Simulation summary

DFT (PBE) run on cubic GaMnNi2 in Fm-3m, #225 finished: net spin moment = 1.03 μB/atom; vs experiment: saturation moment per atom 1 μB (bulk samples)
DFT (PBE) run on NbMoB in Fmmm finished: net spin moment = 0.00 μB/atom